crystal; theory; remark; segregation energy from its most stable site in bulk Rh (negative if bound) [eV]
Hf grain-boundary diffusion in fcc Rh along the Σ5 (210)[001] symmetric tilt boundary; r²SCAN; this method missed its lab check; -0.45